Calculated properties

crystal & symmetry & system & method & remark & result \\
\hline
α-quartz SiO$_{2}$ & - & oxygen self-interstitial (O$_{\mathrm{i}}$), total magnetic moment 1 μB for q = +1 and 0 μB for q = 0, metastable configuration at q = +1 & HSE06 + one-dimensional multiphonon theory & from an extrapolated curve; such values missed their lab check badly, and real capture can be far faster & direct multiphonon capture cross-section at 300 K (hole capture at charge 0) 2.1e-16 cm²; direct multiphonon capture cross-section at 150 K (hole capture at charge 0) 2.5e-16 cm²; direct multiphonon capture cross-section at 450 K (hole capture at charge 0) 1.9e-16 cm²; direct multiphonon capture coefficient at 300 K (hole capture at charge 0) 1.2e-09 cm³/s; activation energy of the capture cross-section near 300 K (hole capture at charge 0) 0.00 eV \\
diamond cubic Si & Fd-3m & vacancy of Si next to interstitial F, net spin 1 μB at charge 0 and 2 μB at charge -1 & r²SCAN + one-dimensional multiphonon theory with HSE06 coupling & the spin is unsure; the carrier changes its orbital on the way; from an extrapolated curve; other routes probably dominate; such values missed their lab check badly, and real capture can be far faster & direct multiphonon capture cross-section at 300 K (hole capture at charge -1) 1.1e-24 cm² \\
GaN & - & nitrogen-site germanium (Ge$_{\mathrm{N}}$), spin state with total moment 1 μB for defect charge 0 and 0 μB for defect charge -1 & DD-r²SCAN + one-dimensional multiphonon theory with HSE06 coupling & other routes probably dominate; such values missed their lab check badly, and real capture can be far faster & direct multiphonon capture cross-section at 300 K (electron capture at charge 0) 3.5e-23 cm² \\
4H-SiC & - & silicon-site gallium (Ga$_{\mathrm{Si}}$), at the h site of Si, total magnetic moment 1 μ_B for q = 0 and 0 μ_B for q = -1 & HSE06 + one-dimensional multiphonon theory & the carrier changes its orbital on the way; from an extrapolated curve; near or past the s-wave limit, so it only shows fast capture; such values missed their lab check badly, and real capture can be far faster & direct multiphonon capture cross-section at 300 K (hole capture at charge -1) 1.8e-12 cm²; direct multiphonon capture cross-section at 150 K (hole capture at charge -1) 3.7e-12 cm²; direct multiphonon capture cross-section at 450 K (hole capture at charge -1) 1.2e-12 cm²; direct multiphonon capture coefficient at 300 K (hole capture at charge -1) 1.7e-05 cm³/s; activation energy of the capture cross-section near 300 K (hole capture at charge -1) -0.03 eV \\